Simulation summary

linear response in r2SCAN predicts that CaRuB (space group P4/nmm) has an electron-phonon mass enhancement parameter λ of 0.37. HSEsol gives Tl$_{3}$P$_{11}$ (space group Cm) an average volume per atom of 23.8 Å³ per atom. optB86b-vdW predicts that InS (space group P6$_{3}$/mmc) has a total magnetic moment per atom of 0.00 μB per atom. r2SCAN+rVV10 gives CaPtP (space group Pmc21) an average volume per atom of 19.5 Å³ per atom. r2SCAN meta-GGA predicts that monoclinic GdNbO$_{4}$ has an E$_{form}$ of -3.42 eV atom⁻¹. Boltzmann equation in PET-MAD, on a structure that the potential relaxed and DFT didn't gives Y$_{6}$WO$_{12}$ (space group R$\bar{3}$) (temperature: 300) a mean LTC at 300 K (phonon Boltzmann equation, machine-learned force field) of 4.26 W/(m K), a BTE-calculated κ$_{latt}$ in the direction of easiest heat flow at 300 K (ML interatomic potential) of 5.23 W/(m K), a lowest directional lattice thermal conductivity at 300 K from the Boltzmann transport equation with a machine-learning interatomic potential of 3.77 W/(m K), a κ$_{L}$ anisotropy (max/min) at 300 K from the phonon BTE with an ML potential of 1.39, a mean lattice contribution to the thermal conductivity at 300 K with all elements monoisotopic (Boltzmann equation, machine-learnt potential) of 4.26 W/(m K) and an average phonon linewidth-to-frequency ratio at 300 K from the Boltzmann transport equation with a machine-learned interatomic potential of 2.52 %. r2SCAN meta-GGA gives Sc3Co2ZnIn3 (space group P-6) an average volume per atom of 18.2 Å³ per atom. Boltzmann equation in r2SCAN+U predicts that NiTeO$_{4}$ (space group I4$_{1}$md) (temperature: 300) has an average phonon linewidth-to-frequency ratio at 300 K from the Boltzmann transport equation with r2SCAN+U of 1.06 % and a κ$_{C}$/(κ$_{P}$ + κ$_{C}$) at T = 300 K (r2SCAN+U phonon BTE) of 2.16 %. r2SCAN meta-GGA gives Hf$_{3}$Zn$_{3}$C (space group Fd$\bar{3}$m) a rigidity modulus of 94 GPa and a Young's modulus of 231 GPa. perturbation theory (r2SCAN) predicts that PbCu2O2 (space group C2/c) (temperature: 900, bands: hse06, carriers: holes, doping: 19) has an AMSET input high-frequency relative permittivity of 8.0. r2SCAN meta-GGA predicts that BaBe$_{2}$(BO$_{3}$)$_{2}$ (space group Fddd) has an E$_{form}$ of -2.95 eV atom⁻¹. MPB, on r2SCAN with the gap of HSE06 predicts that orthorhombic BeSiN2 (space group Pna21) has a minimum pitch between two waveguides at 532 nm of 918 nm. phonons at Γ and the response to a field (r2SCAN+rVV10) predicts that ordered inverse spinel Zn$_{2}$SnO$_{4}$ (space group P4$_{1}$22) (temperature: 600, bands: hse06, carriers: holes, doping: 19) has a low-frequency dielectric constant used as input to AMSET of 10.7 and an effective energy of the polar optical phonons of 66 meV. HSE06 hybrid DFT predicts that CaNb$_{3}$O$_{6}$ (space group Immm) has a theoretical lowest direct bandgap of 0.53 eV, a theoretical E$_{g}$^SOC of 0.50 eV, a D$_{calc}$ of 5.70 g/cc and an energy relative to competing phases of 23 meV atom⁻¹. r2SCAN meta-GGA gives Tc$_{2}$RuAl$_{2}$B$_{2}$ (space group Cmmm) a D$_{calc}$ of 7.84 g/cc, an energy relative to competing phases of -53 meV atom⁻¹, a cohesive energy E$_{c}$ of 6.11 eV atom⁻¹ and a Fermi-level density of states of 0.25 per eV per atom. r2SCAN meta-GGA predicts that YSc(BO3)2 (space group R-3) has a D$_{calc}$ of 3.83 g/cc, an energy relative to competing phases of 11 meV atom⁻¹ and a cohesive energy E$_{c}$ of 7.07 eV atom⁻¹.